1. triclinic VTi₇Ba₃₁KN₃₂ (#1): r²SCANh net spin moment 0.0 μ_B/atom
2. hexagonal InPt₂Lu (#194), compare: mixture: DFT-PBEsol PBEsol band gap 0.00 eV
3. orthorhombic AlCo₆Mn₅ (#65): DFT (r2SCAN) density 7.95 g/cm3, energy relative to the most stable decomposition products 50 meV/atom, crystal binding energy relative to isolated atoms 4.20 eV atom⁻¹, Fermi-level density of states 0.58 per eV per atom
4. Cs4WAs2Se2 (Ccc2): DFT (r2SCAN) net spin moment 0.0 μ_B/atom
5. orthorhombic PtNi₂Si₆ (#71), (101) facet, spin-paired calculation: DFT (LDA) specific surface energy 1.1 J m⁻²
6. ThTa26C27 (Fm-3m): DFT (r2SCAN) calculated VBM–CBM gap 0.0 eV
7. Ir2B (P63/mmc): DFT (r2SCAN) density 18.50 g/cm3, crystal binding energy relative to isolated atoms 6.98 eV atom⁻¹, Fermi-level density of states 0.567 per eV per atom
8. Pd3Al5 (R-3m): DFT (r2SCAN) net spin moment 0.0 μ_B/atom
9. wurtzite-derived ZnSiN₂: DFT (r2SCAN) net spin moment 0.0 μ_B/atom
10. tetragonal Ba₄Te₃Br (#139): r²SCAN+rVV10 E_form -2.1 eV atom⁻¹
11. hexagonal Al₃DyC₃ (#194): DFT (r2SCAN) density 5.32 g/cm3, energy relative to the most stable decomposition products -100 meV/atom
12. cubic Bi₃Rh (#204), (110) facet: DFT (r2SCAN) (remark: on the first side of (110), next to Rh) E_a(CH₄(g) dissociative adsorption, r2SCAN) 1.13 eV, ΔE‡_diss(CH₄*, r²SCAN) 1.24 eV, E_TS for CH₄ dissociation in r2SCAN 1.13 eV, E_ads(dissociated CH₄, adjacent fragments, r2SCAN) 0.87 eV